First-principles data

Formula & Symmetry & System & Functional & Remark & Result \\
\hline
orthorhombic silicon carbodiimide nitride & Aea2, no. 41 & Ga dopant on a C site, using elemental reference phases for the atomic chemical potentials & HSE06 & not checked against measurements & formation energy with the Fermi level at midgap 2.75 eV; favored charge state for the Fermi level at the gap center -1 e; defect formation energy at the valence band maximum (q = 0) 4.01 eV; defect formation energy at the valence band maximum (q = -1) 5.64 eV; defect formation energy at the valence band maximum (q = -3) 14.99 eV \\
amorphous multicomponent oxide with In, Ga and Zn cations in a mole ratio of 1:1:2 & - & Ga atom (bonded to 4 O; 3.99 Å from the defect) at an O vacancy holding one H (charge +1; as H on metal; the missing O was bonded to 2 Ga and 1 Zn; nearest metals Ga at 1.7 Å, Zn at 2.1 Å, Ga at 2.4 Å, Zn at 3.5 Å and Zn at 3.6 Å) & HSE06 on r²SCAN geometries & such values missed their lab check; a learned potential made the glass; the sign means little, as η is near 1 & ⁷¹Ga quadrupole coupling constant (C_Q) 8.5 MHz \\
bare CaO(100) & - & reaction CaCl2(py)* + pyridine(g) → CaCl2(py)2* (py = pyridine) at a top Ca atom (originally bonded to 5 O), 1.37 nm² cell & ωB97M-V//r²SCAN+rVV10 & not checked against measurements; a state may be metastable; crowded by its periodic images & ligand uptake energy (negative = exothermic) -0.13 eV \\
amorphous SiO2 with 4.1 OH per nm² & - & band of the torsion of OH bonded to Si (one mode per cell) at the reacting site before the step O-H* + SiMe3(NEt2) → O-SiMe2(NEt2)* + CH4, 1.5 nm² cell & rev-vdW-DF2 & not checked against measurements; one small patch, and a learned potential made the glass; less sure, as it couples to atoms that were held & absolute IR intensity A per cell (E-field perpendicular to the surface) 18 km/mol \\
gallium zinc oxide (amorphous, 5 Ga per 1 Zn) & - & O atom (bonded to 3 Ga at 1.86 to 1.91 Å) (the lower in coupling of 2 such), defect-free, melt-quenched sample 3 & LAK on r²SCAN geometries & such values missed their lab check; a learned potential made the glass & ¹⁷O quadrupolar coupling constant C_Q 5.29 MHz \\
amorphous multicomponent oxide with In, Ga and Zn cations in a mole ratio of 3:2:1 & - & O atom (neighbours Ga at 1.85 Å (which has 4 O), Zn at 1.86 Å (4 O), In at 2.06 Å (5 O); 2.32 Å from the defect) at an O vacancy (charge +2; the missing O was bonded to 1 In, 2 Ga and 1 Zn; nearest metals In at 2.3 Å, Zn at 2.4 Å, Ga at 2.6 Å, Ga at 2.7 Å and Ga at 3.1 Å) & r²SCAN ΔSCF & not checked against measurements; a learned potential made the glass; without the cell's charged background, about 0.2 eV higher per unit of positive charge & E_B(O 1s) − ⟨E_B(O 1s, defect-free film)⟩ 0.74 eV \\
wurtzite GaN & P63mc & Ca on Ga's site next to Cd on Ga's site, in its lowest form at each charge & HSE06 & not checked against measurements & Ω_rel for q = -1 with E_F at the valence-band maximum 19.5 Å³; ΔV_rel (q = -1, E_F = E_C) 13.4 Å³; change in formation energy per unit tensile biaxial strain in the (001) plane for charge state -1 with the Fermi level at the valence band maximum -414 meV/%; strain sensitivity of the defect formation energy under [100] uniaxial tensile stress, signed minimum over orientations (q = -1, Fermi level at VBM) -142 meV/%; maximum strain derivative of the defect formation energy over orientations, uniaxial tension along [100], charge state -1, Fermi level at the VBM -140 meV/% \\
monoclinic ZrO2 & P21/c & Ta on Zr's site next to interstitial H, charge -1, spin 1/2, about C1 symmetry, nucleus: O with 3 Zr at 2.15 to 2.20 Å, 1 H at 2.25 Å and 1 Ta at 2.25 Å, 2.25 Å from the atom with the most spin & PBEsol on HSE06 geometries & - & ¹⁷O isotropic hyperfine coupling constant 1.53 MHz; A_dip(¹⁷O) (A∥ = A_iso + 2A_dip) -1.90 MHz; ¹⁷O quadrupolar coupling constant C_Q 1.03 MHz; integrated spin magnetization in the atom's Voronoi volume 0.019 electrons \\
reactant complex of the gas-phase abstraction Al(CH3CH(CH3)O)(CH3)2 + O → Al(CH3CH(CH3)O)(CH2)(CH3) + OH & - & triplet multiplicity & ωB97M-V//ωB97X-D3(BJ) & not checked against measurements & ΔH_298 with respect to the isolated reactants -146.0 kJ/mol \\
anatase titanium dioxide & - & complex formed by a F dopant on an O site and an Y dopant on a Ti site, charge +1, spin 1/2, about C2v symmetry, nucleus: O with 3 Ti at 1.92 to 1.99 Å, 2.69 Å from the atom with the most spin, mean of 4 alike & DD-PBE0 on HSE06 geometries & a lower, rearranged state exists; the sign means little, as η is near 1 & ¹⁷O quadrupolar coupling constant C_Q 1.13 MHz \\
Al on N's site in a stack of amorphous ZrO2 between TiN(001) electrodes with 5.2 more O per nm² & - & 1.8 Å from the electrode's outer plane at interface 1, at a site bonded to 5 Ti, 8.6×10¹³ per cm² & PBEsol & one site in one model; the defect moves or rebonds away from this site; includes another atom's leaving its site; includes a wider rearrangement of the stack; only its sign was checked against measurements & change in the barrier to electrons at the gate electrode (positive when the effective work function goes up) -0.71 eV \\
bare monoclinic HfO2(001) & - & surface O atom (bonded to 2 Hf, and to Si of the adsorbate; level with the adsorbate-free surface's top heavy atom) beside reacted SiH3(NiPr2) (split into C6H16NSi (on Hf and O) and H (on Hf)), coverage 0.95 per nm² & r²SCAN+rVV10 & the surface is metastable, as it has a lower form; other products may be lower & shortest O-Hf bond distance 2.09 Å; longest O–Hf bond length 2.27 Å; O–Si bond length to the adsorbate 1.65 Å \\